Formula	Space group	System	Functional	Remark	Formation enthalpy [eV/atom]
ZnLa$_{2}$MnO$_{6}$	R$\bar{3}$	-	GGA-PBEsol	-	-2.70
RbKSc$_{2}$Sb$_{2}$O	I4mm	-	r²SCAN	-	-1.55
AgPSe	Pnma	-	r²SCAN	-	-0.08
ZrTaC$_{2}$	P$\bar{3}$m1	-	PET-OMat-S (machine-learned potential)	-	-0.79
Au$_{6}$Si	R$\bar{3}$m	-	GGA-PBEsol	-	0.08
AcCuF6	R-3m	-	SevenNet-l3i5+D3(BJ) (machine-learned potential)	not the ground state	-2.82
CsRbOsO$_{4}$	I$\bar{4}$	-	DFT-LDA	doubtful: it includes the strain energy of another functional's geometry	-1.57
Ta$_{4}$As$_{5}$	I4/m	-	SOGGA	doubtful: it includes the strain energy of another functional's geometry	-0.26
Ca$_{4}$Ni$_{4}$Al	C2/m	-	r2SCAN+rVV10	-	-0.18
InPS$_{3}$Se	P1	-	HSE	-	-0.43
VRhCoNi	Pmmm	-	MACE-MPA-0 (machine-learned potential)	-	-0.26
Au3LiNaKP2	R3m	-	DFT-LDA	doubtful: it includes the strain energy of another functional's geometry	-0.41
Sc3Pd2Al3Ga	P-6	-	GGA-PBEsol	-	-0.81
Ta6GeSb	Pm-3	-	MACE-MPA-0 (machine-learned potential)	-	-0.14
YCoAlGa	Cmc2$_{1}$	-	GGA-PBEsol	-	-0.57
silver aluminum sulfide	R$\bar{3}$m	-	PET-OMat-S (machine-learned potential)	-	-0.73
Ca$_{3}$Ag$_{2}$Sn$_{2}$Sb$_{4}$	P$\bar{3}$m1	-	rev-vdW-DF2	-	-0.53
TaW$_{7}$	Immm	-	GGA-PBEsol	-	-0.05
KGaSiS$_{4}$	I$\bar{4}$	I-4 order with 33% unlike pairs	GGA-PBEsol	-	-0.82
AgAlSnTe$_{4}$	I$\bar{4}$	-	MS2	doubtful: it includes the strain energy of another functional's geometry	-0.26
Co$_{8}$Ni	I4/mmm	-	r2SCAN+rVV10	-	-0.02
Y$_{2}$AuIr	Fm$\bar{3}$m	-	PET-MAD-S 1.6 (machine-learned potential)	-	-0.88
Hf$_{2}$Pt$_{3}$Ru$_{3}$	Pmmm	-	optB88-vdW	doubtful: it includes the strain energy of another functional's geometry	-0.69
SnIn$_{2}$Se$_{4}$	R3m	R3m order with 30% unlike pairs	r2SCAN+rVV10	-	-0.59
KTlMnSnI6	R3	-	PET-OMat-S (machine-learned potential)	-	-0.82
BiSc$_{5}$Se$_{6}$Te$_{3}$	P3m1	-	TM	doubtful: it includes the strain energy of another functional's geometry	-1.32
Ca$_{2}$CoCuN$_{2}$	Pmmm	-	GGA-PBEsol	-	-0.66
Ta$_{5}$In$_{3}$	Cmmm	-	PET-OMAD-S (machine-learned potential)	-	0.11
Hf5VC6	C2/m	-	OFR2	doubtful: it includes the strain energy of another functional's geometry	-1.00
V$_{5}$IrSi$_{2}$	P$\bar{4}$m2	-	r²SCAN	-	-0.65
NbCu$_{2}$	P6/mmm	-	RPA@r2SCAN	-	-0.01
LaInSe$_{3}$	R3m	-	r2SCAN+D3(BJ)	-	-1.42